[r2SCAN meta-GGA] CaGd4O7 (P-1), N_i: difference in total cell magnetic moment (with minus without one interstitial N atom) = -1 μB
[r2SCAN meta-GGA] monoclinic tridymite (SiO2) (Cc), N_i: difference in total cell magnetic moment (with minus without one interstitial N atom) = 1 μB